First-principles data

crystal, case, theory, remark, thermodynamically stable charge state for all Fermi levels in the Si0.75Ge0.25 gap [e]
"Si dangling bond (backed by one Ge, one O and one Si) with added NH2 near the interface of HfO2/SiO2 on Si0.75Ge0.25(001) strained to Si", "0.6 Å into the Si0.75Ge0.25 from interface 1, the upper (001) face of Si0.75Ge0.25 against SiO2", HISS, one site in one model; shallow levels aren't counted; a lower structure may be missing, 0.00